Cl-covered Si(110), reaction Si2H6(g) + Cl* → SiH3* + SiH3Cl(g) (exchange with a surface group; the two bonds swap partners) at a surface Si atom, 1.25 nm² cell; r²SCAN+rVV10 (remark: includes the strain of a crowded layer); ZPE correction to the adsorption energy of the unreacted adsorbed state: 0.01 eV; ZPE correction to the reaction energy, separated reactants → separated products: 0.05 eV